Computed values

Within harmonic transition-state theory on rev-vdW-DF2, the reaction CHCHCHC* → C2H2* + CHC* on Si/Ti-terminated C54-TiSi2(131) (axes a < b < c) (remark: this method missed its lab check on barriers) is found to have a log10 of the rate constant of the forward reaction in s⁻¹ at 200 °C of -6.3, a log10 of the rate constant of the forward reaction in s⁻¹ at 300 °C of -2.9, a log10 of the rate constant of the forward reaction in s⁻¹ at 400 °C of -0.4 and a lg(k$_{rev}$/s⁻¹) at 300 °C, site-normalised, unit coverages of 0.6. the reaction Mo((CH3)3CN)2(N(CH3)2)2* → Mo((CH3)3CN)(N(CH3)2)2* + (CH3)3CN* on Mo(321) precovered with 1.8 (CH3)3CN per nm² (1.67 nm² cell) was studied in harmonic transition-state theory on rev-vdW-DF2 (remark: this method missed its lab check on clean surfaces' barriers; it may split as it lands; may be too fast, as any rise to the separated fragments isn't counted), where its log10 of the rate constant of the forward reaction in s⁻¹ at 200 °C equals 5.8, its log10 of the rate constant of the forward reaction in s⁻¹ at 300 °C equals 6.8 and its log10 of the rate constant of the forward reaction in s⁻¹ at 400 °C equals 7.6. Within harmonic transition-state theory on RPBE//rev-vdW-DF2, the reaction CH3CHCHC* → CH2CHCHC* + H* on Pt(111) (remark: the barrier may be too low, as DFT didn't follow the whole path) is found to have a log10 of the rate constant of the forward reaction in s⁻¹ at 200 °C of 6.7, a log10 of the rate constant of the forward reaction in s⁻¹ at 300 °C of 7.9, a log10 of the rate constant of the forward reaction in s⁻¹ at 400 °C of 8.7 and a lg(k$_{rev}$/s⁻¹) at 300 °C, site-normalised, unit coverages of 8.8. Within harmonic transition-state theory on rev-vdW-DF2, TaI$_5$* → TaI$_4$* + I* on the Si-terminated TaSi$_2$(10$\bar{1}$2) surface with 3.9 N(CH$_3$)$_2$/nm² preadsorbed (1.53 nm² cell) (remark: this method missed its lab check on clean surfaces' barriers; an adsorbed state may be short-lived; it may split as it lands; the surface itself rearranges; may be too fast, as any rise to the separated fragments isn't counted) is found to have a log10 of the rate constant of the forward reaction in s⁻¹ at 200 °C of 7.7, a log10 of the rate constant of the forward reaction in s⁻¹ at 300 °C of 8.5 and a log10 of the rate constant of the forward reaction in s⁻¹ at 400 °C of 9.2. Within harmonic transition-state theory on rev-vdW-DF2, the reaction MoH2Cp2* → MoH2(cyclo[CCHCHCHCH])(Cp)* + H* on Si-terminated tetragonal MoSi2(112) precovered with 4.8 I per nm² (1.65 nm² cell) (remark: this method missed its lab check on clean surfaces' barriers; the surface itself rearranges; the layer rearranges into a higher form than its reference, and a lower one may exist; may be too fast, as any rise to the separated fragments isn't counted) is found to have a log10 of the rate constant of the forward reaction in s⁻¹ at 200 °C of 4.1, a log10 of the rate constant of the forward reaction in s⁻¹ at 300 °C of 5.5 and a log10 of the rate constant of the forward reaction in s⁻¹ at 400 °C of 6.5. the dissociation of adsorbed Ir(CH$_2$CHCH$_2$)$_3$ to adsorbed Ir(CH$_2$CHCH$_2$)$_2$ and CH$_2$CHCH$_2$ on the Ir(111) surface with NH preadsorbed at a coverage of 5.6 nm⁻² (1.61 nm² cell) was studied in harmonic transition-state theory on rev-vdW-DF2 (remark: this method missed its lab check on clean surfaces' barriers; the layer has a lower arrangement that the search missed; the search may have missed a lower arrangement of the layer; no saddle, and the path may rise further; may be too fast, as any rise to the separated fragments isn't counted), where its log10 of the rate constant of the forward reaction in s⁻¹ at 200 °C equals 5.2, its log10 of the rate constant of the forward reaction in s⁻¹ at 300 °C equals 6.3 and its log10 of the rate constant of the forward reaction in s⁻¹ at 400 °C equals 7.1. the reaction Ru(cod)(CO)3* → Ru(cod)(CO)2* + CO* on Ru(0001) precovered with 7.5 O per nm² (1.59 nm² cell, cod: 1,5-cyclooctadiene) was studied in harmonic transition-state theory on rev-vdW-DF2 (remark: this method missed its lab check on clean surfaces' barriers; a ligand is bound by another atom than usual; the barrier may be far too high, as the path may not begin at the reactant's lowest pose; may be too fast, as any rise to the separated fragments isn't counted), where its log10 of the rate constant of the forward reaction in s⁻¹ at 200 °C equals 8.4, its log10 of the rate constant of the forward reaction in s⁻¹ at 300 °C equals 9.3 and its log10 of the rate constant of the forward reaction in s⁻¹ at 400 °C equals 9.9. the reaction Al(dmap)Cl2* → AlCl2* + dmap* on Al/Cu-terminated θ-CuAl2(101) (dmap: 1-dimethylamino-2-propoxide) was studied in harmonic transition-state theory on optB88-vdW//rev-vdW-DF2 (remark: the same calculation in rev-vdW-DF2 missed its lab check on barriers), where its log10 of the rate constant of the forward reaction in s⁻¹ at 200 °C equals -0.9, its log10 of the rate constant of the forward reaction in s⁻¹ at 300 °C equals 1.7, its log10 of the rate constant of the forward reaction in s⁻¹ at 400 °C equals 3.5, its lg(k$_{rev}$/s⁻¹) at 300 °C, site-normalised, unit coverages equals 6.0 and its log10 of the fraction of gas-phase collisions with the surface that lead to reaction at 300 °C equals -1.3.